Formula, Symmetry, Case, Functional, Remark, Result
NbW3S8, P-6m2, -1% biaxial strain in the (0001) plane, LDA, -, atomic volume 16.9 Å3/atom
sinoite (disilicon dinitride oxide), -, uniaxial strain ∥ [001]: -1%, HSE06@PBE, -, theoretical electronic band gap 6.46 eV
fluorite PrO2, Fm-3m, -, GGA-PBEsol, -, net magnetization 0.33 Bohr magnetons per atom
ordered Sn0.25Ge0.25Si0.5O2, Imm2, +2% equibiaxial strain in (001), rigid-ion Morse (force field), -, atomic volume 9.8 Å3/atom
ordered Ca2AsCl0.2Br0.8, R-3m, -, GGA-PBEsol, -, mass per unit volume 3.463 g/cm3; nearest-neighbor distance averaged over all atoms 2.937 Å; lattice parameter a 4.261 Å; unit cell dimension c 103.4 Å; average distance from the Ca site to its 6 nearest neighbors 3.012 Å
Al5 Cu4 Pt1, C2/m, -, GGA-PBE, -, atomic volume 14.5 Å3/atom
ordered Sn3P0.5As1.5, R-3m, at the lattice parameters of Cd6PAs3, HSEsol, -, theoretical electronic band gap 0.00 eV
ScInN2, P-3m1, -, LDA, doubtful: it includes the strain energy of another functional's geometry, E_form -1.35 eV atom⁻¹